First-principles data

The reaction O-H* + SiH3Cl → O-SiH3* + HCl (first ligand exchange) on SiO2 (amorphous, OH coverage 4.1 nm⁻²) (1.45 nm² cell) was studied in transition-state theory on HSE06-D3(BJ)//r2SCAN+rVV10 with a ωB97M-V cluster correction (remark: r2SCAN+rVV10 missed its lab check on barriers; one patch of a glass that a learned potential made), where its log10(k/s⁻¹) from the adsorbed state at 300 °C equals 1.4 and its log10(k/s⁻¹) from the adsorbed state at 400 °C equals 2.8.
Within HSE, In(i) migration in cubic aluminum arsenide (path: the lowest for long-range travel, charge +3) (remark: not checked against measurements) is found to have a diffusion energy barrier of 1.52 eV.
Within harmonic transition-state theory on rev-vdW-DF2, CH3CH2OH* → CH3CHOH* + H* on Rh(111) precovered with 1.3 hfac nm⁻² (1.57 nm² cell, hfac: hexafluoroacetylacetonate) (remark: this method missed its lab check on clean surfaces' barriers) is found to have a log10 k_fwd (s⁻¹) at 200 °C of 5.7, a log10 k_fwd (s⁻¹) at 300 °C of 7.0, a log10 k_fwd (s⁻¹) at 400 °C of 7.8 and a log10 of the backward rate constant in site⁻¹ s⁻¹ at 300 °C and unit coverages of 6.5.
the reaction Ti(N(CH3)2)2Cl2(g) + 6 SiH3Cl(g) → TiSi2(s) + 4 SiH2Cl2(g) + 2 CH3NCH2(g) + 6 H2(g) was studied in ωB97M-V with measured sublimation enthalpies and rev-vdW-DF2's formation energy of the solid (remark: this method missed its lab check), where its ΔH_298K for the reaction equals 1.18 eV.
Within LAK on r2SCAN geometries, an In atom (bonded to 5 O; 2.69 Å from the defect) at two interstitial H from a split H2 (charge 0; as one H on metal and a hydroxyl; the metals nearest to either H are In at 1.8 Å, Ga at 2.3 Å, In at 2.7 Å, In at 2.7 Å and In at 2.8 Å) in amorphous In-Ga mixed oxide with a molar In-to-Ga ratio of 1:1 (remark: such values missed their lab check, which had only other elements; a learned potential made the glass) is found to have a ¹¹⁵In nuclear quadrupole coupling constant (C_Q) of 265 MHz.
Within rev-vdW-DF2, zirconium disulfide in #164 (1T polytype, in shear on (0001) along [1-100], other stresses relaxed) (remark: the same calculation in r2SCAN+rVV10 missed its lab check; the indices depend on the axes' setting, which may be turned 180° about c from the usual one) is found to have an ideal shear strength τ_max (first peak of true stress vs. strain) of 0.50 GPa.
Within optB86b-vdW on r2SCAN geometries, Pt diffusing by the vacancy mechanism in OsAl in #221 (on Al's site, paired with a vacancy of Al) (remark: the same calculation in r2SCAN missed its lab check; a lower, disordered structure isn't counted; an upper bound) is found to have an Ea for diffusion at constant cv of 3.36 eV.
Within rev-vdW-DF2, SiI2N(C(CH3)(NCH(CH3)2))(CH(CH3)2)* → SiIN(C(CH3)(NCH(CH3)2))(CH(CH3)2)* + I* on the Co/Si-terminated CoSi2(110) surface (remark: the saddle has no imaginary mode on a rigid slab) is found to have a TS Si···I distance (bond cleavage) of 3.50 Å, a net adsorbate charge at the transition state from Bader analysis of -0.47 e and a ZPE difference between transition state and initial state of -0.04 eV.
Within r2SCAN-D4/SMD//B3LYP-D4, the splitting of Ge(OH)3-OSiH3 (model cluster for the oxide of SiGe) at its Ge–O bond with OH⁻ as the etchant in aqueous medium (no further explicit waters, etchant at 1 mol/L, associative path) (remark: this method missed its lab check; with so few waters the barrier may be far off) is found to have a maximum Gibbs energy rise from the reactants or any minimum to a later transition state at 25 °C of 42.5 kJ/mol and a lg(k/s⁻¹) per bond from Eyring theory at 25 °C and c(etchant) = 1 mol/L of 5.3.
A surface Si atom (bonded to 2 Si, and to O and Cl of the adsorbate; 0.6 Å above the adsorbate-free surface's top heavy atom) beside reacted SOCl2 (split into ClOS (on Si) and Cl (on Si)) on Si(111) slab with every first-layer Si singly terminated by H (coverage 0.87 per nm²) was studied in PBEsol ΔSCF on r2SCAN+rVV10 geometries (remark: its lab check passed, but had no case like this; other products may be lower), where its Si 2p3/2 core ionization energy (relative to the vacuum level of the surface with no adsorbate, calibrated using one experimental peak) equals 105.85 eV and its XPS chemical shift of Si 2p3/2 from the substrate component equals 1.72 eV.
Within ωB97M-V//ωB97X-D3(BJ), the gas-phase protolysis Ga(C2H5)2Cl + HCl → Ga(C2H5)Cl2 + C2H6 (remark: this method missed its lab check on activation energies) is found to have an activation enthalpy at 298 K relative to the separated reactants on the singlet surface of 34.9 kJ/mol.
Within r²SCAN, substitutional In on the B site at the B-core 90° Shockley partial in boron arsenide in #216 (Burgers vector 1/6⟨112⟩, line along ⟨110⟩, glide plane (111), core structure: glide set, with the double-period reconstruction, one defect per 13.5 Å of line) is found to have a dNN(In), bulk, q = 0 of 2.41 Å, a net charge on the indium atom from Löwdin population analysis, for the bulk defect with total charge 0 of 0.17 e and a relaxation volume in the bulk, charge state 0 of 24.1 Å³.
Within r²SCAN, a Cr-on-In substitution (Cr(In)) in ordered In0.5Al0.5P in #115 is found to have a QTAIM charge of the Cr atom with the defect in the +1 charge state of 1.14 e, a QTAIM charge of the Cr atom with the defect in the 0 charge state of 1.11 e, a QTAIM charge of the Cr atom with the defect in the -1 charge state of 1.02 e and a QTAIM charge of the Cr atom with the defect in the -2 charge state of 0.84 e.
A Hf atom (in Cl3Hf; bonded to 3 Cl, and to 3 O of the surface) of reacted HfCl4 (split into Cl3Hf (on O and Y) and Cl (on Y)) on bare bixbyite Y2O3(111) (coverage 0.52 per nm²) was studied in r2SCAN ΔSCF on r2SCAN+rVV10 geometries (remark: not checked against measurements; other products may be lower; less sure for a transition metal in a compound), where its Hf 4f7/2 chemical shift referenced to the hafnium atom bonded to 4 Cl in the free HfCl4 molecule equals -3.33 eV, its Hf 4f7/2 initial-state shift vs. Hf bound to 4 Cl in HfCl4(g) equals -2.21 eV and its core-hole screening part of the Hf 4f7/2 CLS relative to Hf coordinated to 4 Cl in an isolated HfCl4 molecule equals -1.12 eV.
Within DD-PBE0 on HSE06 geometries, a vacancy–N defect pair (V(B)–N(B)) in h-boron nitride (at the measured lattice, charge -2, spin 1/2, about C1 symmetry, nucleus: N with 3 B at 1.43 to 1.46 Å, 2.85 Å from the atom with the most spin) is found to have an a_iso(¹⁴N) of 0.74 MHz, a nitrogen-14 anisotropic hyperfine parameter (A∥ − a)/2 of 1.68 MHz, a ¹⁴N quadrupole coupling constant e²qQ/h of 0.23 MHz and a net unpaired spin inside the atomic Voronoi polyhedron of 0.030 electrons.
Within TASK on r2SCAN+rVV10 geometries, 2H-MoSe2:V (P63/mmc, [V] = 6.7×10²⁰ cm⁻³, 4.17% of Mo sites) (bulk layered crystal, periodic array of neutral dopants, at the undoped r2SCAN+rVV10 lattice, no spin-orbit coupling) (remark: not checked against measurements; the sampled k-points may miss some valleys) is found to have a depth of the Fermi level below the VBM (pristine host, same hole density, compensating jellium) of 0.304 eV.
A surface Mo atom (bonded to 2 O and 10 Mo, and to O of the adsorbate; 1.1 Å below the adsorbate-free surface's top heavy atom) beside reacted dicobalt hexacarbonyl tert-butylacetylene (rearranged) on Mo(110)-(2×1) with 0.5 ML of O in threefold hollow sites (coverage 0.55 per nm²) was studied in r2SCAN on r2SCAN+rVV10 geometries (remark: other products may be lower), where its Q_Bader of Mo (ground state) equals 0.79 e and its Bader charge of Mo with the core hole (hole charge included) equals 0.32 e.
Within rev-vdW-DF2, the surface reaction between Al(CH3)2* and NiCl2* giving Al(CH3)2Cl* and NiCl* on nickel (111) (remark: this method puts whole depositions too far uphill; a bond is so stretched that an adsorbate may be little more than its pieces; a pose with a barely broken bond is lower) is found to have a ΔrE for separately adsorbed species of 0.35 eV.
Within transition-state theory on r2SCAN+rVV10, the etch step Br2(g) → Br (on 1 O) + Br (on 1 Ti) (Br2 breaking its Br-Br bond) on clean TiO2-terminated (001) surface of tetragonal SrTiO3 (1.21 nm² cell) (remark: not checked against measurements; a lower path may exist) is found to have a log10 of the rate per empty site in s⁻¹ for gas-phase reactant at 1 Torr crossing the barrier at 600 °C of 4.2, a log10(k/s⁻¹) from the adsorbed state at 25 °C of 7.3, a log10(k/s⁻¹) from the adsorbed state at 250 °C of 9.4 and a log10(k/s⁻¹) from the adsorbed state at 600 °C of 10.5.
The C vacancy at the 90° Shockley partial dislocation in carbon in #227 (Burgers vector 1/6⟨112⟩, line along ⟨110⟩, glide plane (111), core structure: glide set, with the double-period reconstruction, one defect per 10.1 Å of line) was studied in HSE06 on r2SCAN geometries (remark: not checked against measurements), where its charge transition level ε(+1/0) in the bulk, relative to the VBM equals 0.75 eV, its charge transition level ε(0/-1) in the bulk, relative to the VBM equals 2.27 eV and its charge transition level ε(-1/-2) in the bulk, relative to the VBM equals 4.81 eV.
SrZrO3 in the perovskite structure with 1 H_i and 1 Zr-site Y per 8 f.u. (lowest arrangement found, stress-free, space group P1) was studied in HSE06 on r2SCAN+rVV10 geometries (remark: not checked against measurements), where its calculated bandgap equals 5.19 eV.
A Zn atom (bonded to 4 O; 3.98 Å from the defect) at an O vacancy holding one H (charge +1; as H on metal; the missing O was bonded to 2 In and 2 Zn; nearest metals Zn at 1.8 Å, In at 2.0 Å, In at 2.5 Å, Zn at 2.7 Å and In at 3.5 Å) in amorphous InGaZnO_x (In/Ga/Zn molar ratio 2/1/3) was studied in LAK on r2SCAN geometries (remark: such values missed their lab check; a learned potential made the glass), where its C_Q(⁶⁷Zn) equals 26.2 MHz.
The reaction GeH3SiH3(g) + H* → GeH3* + SiH4(g) (exchange with a surface group; the molecule's Ge atom gives one of its own H atoms to the leaving group, and takes the surface's) at a surface Ge atom next to Si on H-saturated Si(001)-(2×1) surface (2.36 nm² cell) was studied in rev-vdW-DF2//r2SCAN+rVV10 (remark: not checked against measurements), where its activation energy from the adsorbed state equals 1.42 eV, its saddle-point energy relative to the reactant asymptote equals 1.05 eV, its reverse barrier height measured from the adsorbed product state equals 1.73 eV and its effective barrier with desorption included (largest climb from any state to a later one along the reaction path) equals 1.42 eV.
Within PBE0-D3(BJ)/SMD//B3LYP-D4, the wet-etch step in which aqueous HF cleaves the Si-H bond on silicon (modeled as the cluster SiH(SiH3)2-H) (2 further explicit waters, etchant at 1 mol/L, associative path) (remark: this method missed its lab check; the change with temperature is unreliable) is found to have a lg(k/s⁻¹) per bond from Eyring theory at 80 °C and c(etchant) = 1 mol/L of -5.6.